Computed values

We ran r²SCAN on an O atom (bonded to 2 Ga and 1 Zn; 2.80 Å from the defect) at an O vacancy (charge 0; the missing O was bonded to 1 In and 3 Ga; nearest metals Ga at 1.8 Å, Ga at 2.3 Å, Ga at 2.3 Å, In at 2.4 Å and Ga at 3.6 Å) in amorphous InGaZnO4 (remark: such values missed their lab check; a learned potential made the glass; it may ionize in a larger cell) and found that its ¹⁷O QCC (C_Q) is 5.21 MHz and its electric field gradient asymmetry parameter is 0.43.